When IrAsTe [Pca2_1, no. 29] is calculated with TASK, the hole effective mass m_h* harmonically averaged over directions is 0.323 mₑ.
We ran DFT (r2SCAN) on CsRbNbVN4 [F-43m] (remark: doubtful) and found that its hole effective mass m_h* harmonically averaged over directions is 0.397 mₑ.